r2SCAN run on Li₃Sc₅O₈ (P-4m2, tetragonal), spin-orbit: if heavy finished: r2SCAN logarithmically averaged phonon energy ħω_log, with the spin-orbit coupling correction if any = 37.1 meV, intrinsic London penetration depth from r²SCAN, with any correction for spin-orbit coupling = 66 nm, r2SCAN superconducting coherence length in the clean limit, including any spin-orbit correction = 1282 nm, λ⟨ω²⟩ (r2SCAN, with any SOC correction) = 664 meV², thermodynamic critical magnetic field at 0 K = 3 mT
r2SCAN run on Ru4Rh5 (R-3m), spin-orbit: if heavy finished: r2SCAN logarithmically averaged phonon energy ħω_log, with the spin-orbit coupling correction if any = 21.9 meV, intrinsic London penetration depth from r²SCAN, with any correction for spin-orbit coupling = 31 nm, r2SCAN superconducting coherence length in the clean limit, including any spin-orbit correction = 547 nm, r2SCAN pairing gap variation over the Fermi surface, with spin-orbit correction if any = 39 %, λ⟨ω²⟩ (r2SCAN, with any SOC correction) = 234 meV²
r2SCAN run on Ti₅ON₄ (I4/m, tetragonal), spin-orbit: if heavy finished: r2SCAN logarithmically averaged phonon energy ħω_log, with the spin-orbit coupling correction if any = 30.9 meV, intrinsic London penetration depth from r²SCAN, with any correction for spin-orbit coupling = 45 nm, r2SCAN superconducting coherence length in the clean limit, including any spin-orbit correction = 43 nm, r2SCAN pairing gap variation over the Fermi surface, with spin-orbit correction if any = 67 %, λ⟨ω²⟩ (r2SCAN, with any SOC correction) = 1043 meV²
r2SCAN run on BaZnIn (Pnma, orthorhombic), spin-orbit: if heavy finished: r2SCAN logarithmically averaged phonon energy ħω_log, with the spin-orbit coupling correction if any = 7.7 meV, intrinsic London penetration depth from r²SCAN, with any correction for spin-orbit coupling = 82 nm, r2SCAN superconducting coherence length in the clean limit, including any spin-orbit correction = 90 nm, r2SCAN pairing gap variation over the Fermi surface, with spin-orbit correction if any = 27 %, λ⟨ω²⟩ (r2SCAN, with any SOC correction) = 70 meV², clean-limit depairing current density = 16.8 MA/cm²
r2SCAN run on Sc2BeSi3 (P6/mmm), spin-orbit: if heavy finished: r2SCAN logarithmically averaged phonon energy ħω_log, with the spin-orbit coupling correction if any = 29.4 meV, twice the first moment of the Eliashberg function α²F(ω) = 256 meV²
r2SCAN run on Nd₂Zn₂Ga₃ (Cmcm, orthorhombic), spin-orbit: if heavy finished: r2SCAN logarithmically averaged phonon energy ħω_log, with the spin-orbit coupling correction if any = 10.9 meV, intrinsic London penetration depth from r²SCAN, with any correction for spin-orbit coupling = 56 nm, r2SCAN superconducting coherence length in the clean limit, including any spin-orbit correction = 311 nm, r2SCAN pairing gap variation over the Fermi surface, with spin-orbit correction if any = 29 %, λ⟨ω²⟩ (r2SCAN, with any SOC correction) = 99 meV²